First-principles data

We ran rev-vdW-DF2 on a sheet of BN in P-6m2 (1 layer) and found that its directionally averaged hole effective mass (harmonic mean) is 0.644 m0.
We ran DFT (PBE) on Cs4TeSe5 in #8 and found that its directionally averaged hole effective mass (harmonic mean) is 2.274 m0 and its formation energy referenced to the Cc phases of Cs2Te3 and Cs2Se3 is -22.29 meV per atom.
When Si3H in #164 is calculated with WC, the directionally averaged hole effective mass (harmonic mean) is 0.306 m0.
We ran rev-vdW-DF2 on an isolated sheet of CdTeMoO6 in #113 (1 layer) (remark: doubtful) and found that its directionally averaged hole effective mass (harmonic mean) is 2.401 m0.
When In2Ga4As5P in #8 is calculated with r2SCAN meta-GGA, the directionally averaged hole effective mass (harmonic mean) is 0.103 m0 and the formation energy referenced to the Cm phases of InGa2P3 and InGa2As3 is 2.382 meV per atom.
We ran PBE+D3(BJ) on AsI3 in R-3 and found that its directionally averaged hole effective mass (harmonic mean) is 0.941 m0 and its maximum phonon frequency at Γ (simulation cell) is 198.5 cm⁻¹.
We ran DFT (PBEsol) on Cd2Mg5Hg3S8TeSe in #6 and found that its directionally averaged hole effective mass (harmonic mean) is 0.298 m0 and its formation energy referenced to the Pm phases of Cd2Hg8S8TeSe and Cd2Mg8S8TeSe is 8.603 meV per atom.
When an isolated sheet of HfPtSSe3 in #8 (1 layer) is calculated with PBE+D3(BJ), the directionally averaged hole effective mass (harmonic mean) is 0.369 m0.
When InAl2PAs2 in #119 is calculated with revTPSS, the directionally averaged hole effective mass (harmonic mean) is 0.228 m0.
When ScAl2InO6 in Cm is calculated with SCAN (remark: doubtful), the directionally averaged hole effective mass (harmonic mean) is 1.758 m0.
When MnZrO3 in R3c is calculated with DFT (PBE) (remark: not the ground state; doubtful), the directionally averaged hole effective mass (harmonic mean) is 2.785 m0.
We ran DFT (PBE) on YNbO4 in #13 and found that its directionally averaged hole effective mass (harmonic mean) is 1.780 m0.